DFT results

HSE06 ΔSCF on r²SCAN+rVV10 geometries predicts that a surface Si atom (bonded to 4 Si; 1.0 Å below the adsorbate-free surface's top heavy atom; one of 2 alike) beside intact adsorbed SOCl2 on bare Si(100), with buckled dimers (p(2×2)) (coverage 0.85 per nm²) (remark: its lab check passed, but had no case like this; at best metastable, as a reacted form is lower; a bond of the surface opens) has a binding energy E$_{b}$ of the silicon 2p3/2 level with respect to the vacuum level of the surface without adsorbates (calibrated to one measured line) of 104.59 eV and a XPS chemical shift of Si 2p3/2 from the substrate component of 0.29 eV.

RPBE ΔSCF on r²SCAN+rVV10 geometries predicts that a surface Si atom (bonded to 3 Co and 3 Si, and to C of the adsorbate; level with the adsorbate-free surface's top heavy atom) beside intact adsorbed acetylacetone (enol) on clean Si-Co-Si trilayer-terminated CoSi$_{2}$(111) (adsorbed at a surface density of 0.91 × 10¹⁴ per cm²) (remark: its lab check passed, but had no case like this) has a Si 2p3/2 BE (vs. E$_{F}$, one-point calibration to experiment) of 99.38 eV and a XPS chemical shift of Si 2p3/2 from the substrate component of -0.11 eV.